Calculations on H in an interstitial position (H_i) in Ba2O6TiZr in Fm-3m with r2SCAN with HSE06 band edges (remark: further charges may be stable) yield a full width at half maximum of the emission band at 300 K for hole capture at charge 0 of 0.62 eV.
Calculations on the Ge-F pair (Ge_Al–F_O) in α-Al2O3 in R-3c with r²SCAN (remark: some electrons of F_O–Ge_Al(-4) may be the host's own; some electrons of Ge_Al(-3) may be the host's own) yield a binding energy of the complex for F_O[-1] + Ge_Al[-3] -> (F_O–Ge_Al)[-4] (positive if bound) of 2.63 eV.
Calculations on substitutional Mo on the Ga site (Mo_Ga) in GaN with HSE (remark: further charges may be stable) yield a 300 K emission peak width (FWHM) for capture of a CBM electron by the +2 charge state of 0.57 eV.
Calculations on a neutral Sr vacancy (V_Sr) in layered perovskite O4RuSr2 in I4/mmm (Sr-rich) with r²SCAN yield an energy of formation of 5.70 eV.
With r2SCAN with HSE06 band edges, we obtain for substitutional Mg on the Y site (Mg_Y) in C3N6Y2 in R-3c (in equilibrium with the phases into which the crystal would decompose) (remark: further charges may be stable) a defect formation energy E^f for a mid-gap Fermi level of 1.45 eV.
Calculations on a dilute Sb solute in Sc3Fe2Si3 in Cmcm with r²SCAN (remark: it replaces Si; with a chemical potential of -1.07 eV for the replaced atom) yield an enthalpy of dissolution of the solute from its elemental form of -1.14 eV.
Calculations on N on O's site in NdGa3(BO3)4 in R32 (site 9e at 0.59 0 0.5) with r2SCAN with HSE06 band edges (remark: further charges may be stable; 4f levels left out) yield a (0/-1) level relative to the valence band maximum of 2.35 eV and a (0/-1) level's depth below the conduction band minimum of 4.30 eV.
With HSE, we obtain for substitutional F on the Se site (F_Se) in cristobalite-like GeSe2 in I-42d a 0–0 transition energy for electron capture starting from charge state 0 of 1.18 eV, a reorganization energy for electron capture by the q = 0 defect of 0.70 eV, an average vibrational quantum for electron capture by a centre of charge 0 of 25 meV, a lower-bound estimate of the Huang–Rhys parameter S for electron trapping in charge state 0 of 28.5, a classical barrier for nonradiative electron capture in the 0 charge state of 0.08 eV and an emission maximum assuming radiative electron capture by a center of charge 0 of 0.48 eV.